Simulation summary

Crystal & Space group & Case & Method & Remark & Result \\
\hline
Al₃PAsSb & Cm, #8 & - & MS2 & doubtful & hole effective mass mh* harmonically averaged over directions 0.427 mₑ \\
strontium titanium tin oxide Sr₃Ti₂SnO₉ & P4/mmm, #123 & uniaxial ε_[001] = -2.4%, ε⊥ = 0 & PBE & doubtful & hole effective mass mh* harmonically averaged over directions 1.138 mₑ \\
SrBiSe₂F & - & 2D slab, lattice fixed to that of SrBiS₂F & PBEsol & - & hole effective mass mh* harmonically averaged over directions 0.139 mₑ \\
potassium palladium bromide K₂PdBr₄ & P4/mmm, #123 & - & PBE & doubtful & hole effective mass mh* harmonically averaged over directions 3.703 mₑ \\
gold copper oxide Au₃Cu₅O₄ & C2, #5 & - & PBE & doubtful: the gap is so narrow that the bands may be inverted & hole effective mass mh* harmonically averaged over directions 0.314 mₑ \\
ScGe₂SbTe₅ & P3m1, #156 & (0001) plane strained biaxially by -1.5% & rev-vdW-DF2 & - & hole effective mass mh* harmonically averaged over directions 0.135 mₑ; E_strained − E_unstrained 3.565 meV/atom; ⟨σ∥⟩ (tension positive) -1.302 GPa \\
ZnSiO₃ & Ibam, #72 & (100) plane strained biaxially by +2% & r2SCAN & - & hole effective mass mh* harmonically averaged over directions 1.592 mₑ \\
Mg₂SnSiO₆ & R3, #146 & - & PBEsol & - & hole effective mass mh* harmonically averaged over directions 2.035 mₑ \\
sodium bismuth oxide NaBiO₃ & R3c, #161 & relaxed from R3c & r2SCAN & doubtful & hole effective mass mh* harmonically averaged over directions 6.275 mₑ \\
ordered MoS₀.₅Se₁.₅ & Imm2, #44 & (010) plane strained biaxially by +2% & rev-vdW-DF2 & - & hole effective mass mh* harmonically averaged over directions 0.814 mₑ; E_strained − E_unstrained 10.34 meV/atom; ⟨σ∥⟩ (tension positive) 4.195 GPa \\
ordered Hf₀.₅Zr₀.₅Cl₄ & P2, #3 & (001) plane strained biaxially by +0.75% & LDA & doubtful & hole effective mass mh* harmonically averaged over directions 1.910 mₑ \\
La4Si3O12 & R-3 & - & PBE & doubtful & hole effective mass mh* harmonically averaged over directions 1.568 mₑ \\